Formula, Symmetry, Method, Resistivity at 600 K by DMFT [μΩ cm]
Fe4Er3Ge4, No. 71, "r²SCAN+DMFT at 600 K with a fixed double counting, paramagnetic, with an assumed rate for phonons", 203